FeCo2Ni2 (space group R3m), (11-20) surface, 7.4 Å film | r²SCAN | net magnetization 1.66 Bohr magnetons per atom
SrAg2Zn (space group R3m, rhombohedral) | SevenNet-l3i5 (machine-learned potential) | ΔHf -0.22 eV per atom
Ca2H3Cl (space group P-3m1, trigonal) | GGA-PBEsol | computed energy gap 1.27 eV
langasite-type Sr3Fe3Si2NbO14, B(Si) center, substitution level 1/6 | HSE (remark: not the ground state) | computed widest band gap in the vicinity of the Fermi level 3.235 eV | computed HOMO-LUMO gap 0.000 eV | total spin magnetic moment of the cell 44 μB | largest atomic spin magnetic moment 4.008 μB
Ir3PtGa4 (1 1 0) surface (space group P4/mmm, tetragonal), 8.2 Å thin film | HSE | density of states within about 0.2 eV of the Fermi energy 0.289 states/eV per atom
CaIr2B2, (010) slab, ca. 9 Å thick, outermost calcium exchanged for gadolinium | r²SCAN | net magnetization 0.71 Bohr magnetons per atom
Ca2Zn3Ga4Al (space group P-4m2, tetragonal), Cd(Al) center, substitution level 1/4 | r²SCAN | density of states within about 0.4 eV of the Fermi energy 0.289 states/eV per atom
α-neodymium metaborate (1 0 0) surface, 7.9 Å thin film | GGA-PBEsol | surface energy σ 1.23 J/m^2
Gd2S3-type Sc2O3 (space group Pnma) | HSE | a 5.591 Å | lattice parameter b 3.044 Å | c-axis length 12.11 Å | density ρ 4.443 g/cm^3 | mean NN distance 2.087 Å | smallest interatomic separation 2.044 Å [observed: Sc2O3 (cubic, Ia-3): density 3.86 g/cm³]
Mn3VCr3Ru (space group Pmmm, orthorhombic) | GGA-PBEsol (remark: doubtful: the cell and its end members may not have kept one structure) | mixing energy relative to V4Cr3Ru and Mn4Cr3Ru in the Pmmm structure 11.13 meV/atom
Ti4VCrN6 (space group C2/m), neutral Ti vacancy (site 2 of 2), 24-atom cell | GGA-PBEsol (remark: doubtful) | density of states within about 0.4 eV of the Fermi energy 0.414 states/eV per atom | degree of spin polarisation around EF 1.13 % | total spin magnetic moment of the cell 2.213 μB | largest atomic spin magnetic moment 1.689 μB
CoPt9Ni2 (space group P4/mmm, tetragonal), neutral Co(Ni) center, 48 atoms per supercell | GGA-PBEsol | average outward movement of the atoms coordinating the defect site -0.004 Å | maximum host-atom displacement 0.011 Å
Hf3Ti2Se8Te2, Sb(Se) center (site 1 of 8) in a sheet, substitution level 1/16 | r²SCAN | a 3.727 Å | lattice parameter b 16.29 Å | vertical distance between the top and bottom atoms 3.700 Å | average bond length at the dopant site (3 nearest neighbors) 2.791 Å | ΔA_atom/A_atom -0.174 %
Zr3InN2 (space group P63/mmc), neutral Zr-on-In antisite, 36-atom cell | GGA-PBEsol | density of states within about 0.4 eV of the Fermi energy 0.489 states/eV per atom
Cs2CdNiF6 (space group Fm-3m), Al substituting for Cd, 1 in 4 | PBEsol+U (remark: not the ground state) | total spin magnetic moment of the cell 7.001 μB | largest atomic spin magnetic moment 1.778 μB
RhCoZnAl (1 1 0) surface (space group F-43m, cubic), 10.3 Å thin film | GGA-PBEsol | density of states within about 0.2 eV of the Fermi energy 0.788 states/eV per atom
Ge3N4 (space group P31c), Zn substituting for Ge (site 1 of 2), 1 in 12 | HSE | computed widest band gap in the vicinity of the Fermi level 1.930 eV | computed HOMO-LUMO gap 1.176 eV | total spin magnetic moment of the cell 2 μB | largest atomic spin magnetic moment 0.671 μB
RaCd2P2 (space group P-3m1), (11-20) surface, 11.0 Å film | BEEF-vdW | ionization potential 4.04 eV
Zr2Ta2MoC5 (space group C2/m, monoclinic) | r²SCAN | density of states within about 0.4 eV of the Fermi energy 0.274 states/eV per atom
Zn2SnSiAs4 (space group I-42m), neutral Si vacancy, 32-atom cell | HSE | computed widest band gap in the vicinity of the Fermi level 0.355 eV | computed HOMO-LUMO gap 0.000 eV
Ir3Rh, (0001) slab, ca. 11 Å thick, outermost iridium exchanged for zinc | r²SCAN | work function Φ 4.74 eV
Zr2S3Se, Cl substituting for S (site 1 of 3) in a sheet, 1 in 18 | HSE | computed widest band gap in the vicinity of the Fermi level 1.649 eV | computed HOMO-LUMO gap 0.000 eV
Rb2NaRhF6 (space group Fm-3m), (110) surface, 9.0 Å film | HSE | EA 2.61 eV
TiNi2Cu (1 1 0) surface (space group P4/mmm, tetragonal), 4.3 Å thin film | r²SCAN | mean NN distance 2.381 Å | z_max − z_min of the slab's atomic positions 2.407 Å | smallest interatomic separation 2.368 Å
In4Ga3AlP8 (space group Pm), neutral In vacancy (site 1 of 4), 32-atom cell | DD-RSH-CAM (remark: doubtful: the moment doesn't fit the electron count, so bands are partly filled on this k-mesh) | computed widest band gap in the vicinity of the Fermi level 0.904 eV | computed HOMO-LUMO gap 0.000 eV | total spin magnetic moment of the cell 1.5 μB | largest atomic spin magnetic moment 0.473 μB
HgZn4S3Se2 (space group Imm2, orthorhombic) | PET-MAD-S 1.6+D3(BJ) (machine-learned potential) | average volume per atom 21.7 A^3/atom
In3GaAs4 (space group Amm2, orthorhombic) | HSE | average volume per atom 28.5 A^3/atom
MgZn5GeO8 (space group Immm) | GGA-PBEsol | electron band mass 0.24 m0
Sc2PBi (space group R3m) | N12 | density of states within about 0.4 eV of the Fermi energy 0.705 states/eV per atom
L12 TaRh3 (space group Pm-3m, cubic), Cu(Ta) center, substitution level 1/8 | HSE | density of states within about 0.4 eV of the Fermi energy 0.430 states/eV per atom
TcBr3 (technetium tribromide) (space group Pmmn, orthorhombic) | PBEsol+DMFT | largest paramagnetic-state d-shell local moment at long times 1.082 μB | maximum equal-time d-shell moment 1.800 μB
BaHg2 (space group Imma, orthorhombic) | WC | density of states within about 0.2 eV of the Fermi energy 0.522 states/eV per atom